DFT results

Within OFR2, Ge4 Pb1 (space group R3m) (lattice parameters set to SnGe₄ values) is found to have a density of states N(E) averaged over approximately E_F ± 0.2 eV of 0.090 states/eV per atom.
Within PET-OMAD-S (machine-learned potential), Mo1 Nb1 (space group Fd3̄m) is found to have a bulk modulus B_0 of 203 GPa.